Computed values

Al2PAs (R3m) / PBEsol / mean electron effective mass: 0.33 m_e
In2Ga2SSe3 (P3m1), -1% biaxial strain in the (0001) plane / SCAN / mean electron effective mass: 0.15 m_e
hafnium germanate (Pc) / PBEsol / mean electron effective mass: 0.55 m_e
10H-zinc sulfide (P63mc), under biaxial strain of -1.6% in the (0001) plane / r²SCAN / mean electron effective mass: 0.20 m_e; vs lab value: unstrained ZnS (phase not stated): electron mass 0.28 m_e (at Γ)
TiRuO3 (R3c), under 2.5 GPa pressure / PBEsol / mean electron effective mass: 0.84 m_e
strontium hafnate (Pnma) / RPBE / mean electron effective mass: 0.60 m_e
NaYGe2O6 (P4/mmm), under 4 GPa pressure / PBEsol / mean electron effective mass: 0.23 m_e
MgZnPI (P3m1), under 8 GPa pressure / r²SCAN / mean electron effective mass: 0.22 m_e
Bi3AlO6 (R3) / LDA / mean electron effective mass: 1.22 m_e
NaLiAs2Se4 (Cm), +1% uniaxial strain along [010] / LDA / mean electron effective mass: 0.11 m_e
Mg3Be3Zn2S8 (C2/m) / GLLB-SC / mean electron effective mass: 0.75 m_e
CuNbO3 (R3c) / r²SCAN / mean electron effective mass: 0.94 m_e
CdSnS2 (R3m), -1.5% uniaxial strain along [1-100] / LDA (remark: doubtful: the gap is so narrow that the bands may be inverted) / mean electron effective mass: 0.34 m_e
BiSeI (Pnma), on the lattice of BiSI / LDA / mean electron effective mass: 0.24 m_e
CdInAlO4 (Imma) / vdW-DF / mean electron effective mass: 0.22 m_e
rubidium hexafluoroarsenate (R-3) / r²SCAN+rVV10 / mean electron effective mass: 0.86 m_e
SrAl2ZrO6 (Imm2), under biaxial strain of +1.6% in the (001) plane / RPBE / mean electron effective mass: 1.28 m_e
Al8P3As5 (Amm2), at the lattice parameters of Ga8P3As5 / LDA (remark: doubtful) / mean electron effective mass: 0.33 m_e
SnGeSi10 (Cm), -3% equibiaxial strain in (100), other strain components zero / GLLB-SC (remark: doubtful) / mean electron effective mass: 0.31 m_e
InGaN2 (P3m1), under biaxial strain of +2.4% in the (0001) plane / PBE (remark: doubtful: the gap is so narrow that the bands may be inverted) / mean electron effective mass: 0.05 m_e
HfZr2TiO8 (C222), under biaxial strain of -1% in the (001) plane / PBEsol / mean electron effective mass: 0.81 m_e
SnSi4Ge5 (Imm2), +2% equibiaxial strain in (001), other strain components zero / PBEsol (remark: doubtful: the gap is so narrow that the bands may be inverted) / mean electron effective mass: 0.26 m_e
InSc3N4 (I4/mmm) / PBEsol / mean electron effective mass: 0.28 m_e
GeS, sheet / revPBE / mean electron effective mass: 0.17 m_e